DFT results

At the RPBE//rev-vdW-DF2 level, the elementary step CH₂C(C)CC(CH)CH* + * → CH₂C(C)CCCH* + CH* on Ru(10-15) shows an energy barrier for the surface reaction from the adsorbed initial state of 0.61 eV.

According to RPBE//rev-vdW-DF2, CHCCCH(a) → CHCCC(a) + H(a) on the Mo(110) facet has an energy barrier for the surface reaction from the adsorbed initial state of 0.94 eV and an ETS − E(gas-phase reactant) of -3.62 eV.